First-principles data

## TlCdScTe₃ [P2₁/m]
r2SCAN+rVV10 results
energy above hull (E_hull): 50 meV/atom
E_coh per atom: 3.41 eV/atom
density: 6.47 g/cm³
formation energy with SOC: -0.812 eV/atom